Calculated properties

Q: What does r2SCAN meta-GGA give for a Pb_In center in Zr3Pd2In intermetallic (P4/mmm, tetragonal) (on 1 of 4 sublattice sites) (remark: doubtful: the k-mesh, or the interpolation on it, may be too coarse)?
A: The change in average atomic volume is 1.909 %.

Q: What does r2SCAN meta-GGA give for a Ta_Al center in aluminium (x_Ta = 1.85%)?
A: The change in average atomic volume is 0.188 %.

Task: estimate the DFT (PBEsol) result for a Cu_Pd center in Cr3PdN (chromium palladium nitride) (R-3m, rhombohedral) (on 1 of 7 sublattice sites) (remark: doubtful).
Answer: change in average atomic volume -0.482 %

Task: estimate the r2SCAN meta-GGA result for Si substituting for P (next to 4 In) in InGaP2 (P-4m2) (1 in 12) (remark: doubtful: the cell may not be fully relaxed).
Answer: change in average atomic volume 1.088 %